Simulation summary

Calculations on NaAgTa2N4 (P-3m1) with HSE06 yield a net magnetization of 0.00 μB/atom.

With r2SCAN, we obtain for the (001) surface of PbO (P4/nmm) a surface formation energy of 0.07 J/m^2.

Calculations on Bi3Mg2Sb3O14 (P1) with HSE06 yield a calculated band gap of 3.87 eV.

Calculations on Ca3La6BiP2S6 (R-3) with r2SCAN yield a volume per atom of 26.6 A^3/atom.

With r2SCAN+D4, we obtain for tolovkite (IrSbS) a formation energy of -0.61 eV atom⁻¹.

With r2SCAN, we obtain for VW6O12 (R-3) a density of 9.97 g cm⁻³, a formation energy ΔEcp relative to the most competing phases of 57 meV/atom and a cohesive energy of 6.60 eV atom⁻¹.

Calculations on Sc2PdSi3 (P63/mmc) with r2SCAN yield a formation energy of -0.81 eV atom⁻¹.

With r2SCAN, we obtain for the (101) surface of Nb3P (I-4) a surface formation energy of 2.35 J/m^2.

With HSE06, we obtain for MoO2 (P31m) a static dielectric constant κ of 13.2.

With r2SCAN+rVV10, we obtain for BaSrMg2Zn2P4 (P21/m) a density of 3.90 g cm⁻³, a formation energy ΔEcp relative to the most competing phases of 31 meV/atom and a cohesive energy of 3.51 eV atom⁻¹.

With derived from AMSET without the carriers' screening of phonons (r2SCAN's bands fitted to HSE06's, with spin-orbit coupling), and from the phonons' Boltzmann equation (r2SCAN+rVV10), we obtain for MgSb2Te4 (R-3m) (temperature: 600, bands: hse06, carriers: holes, doping: 19) a p-type zT_max at 600 K with κ_lat extrapolated from 300 K of 0.29.

With r2SCAN+rVV10, we obtain for KSiAs (P63mc) an incompressibility of 41 GPa.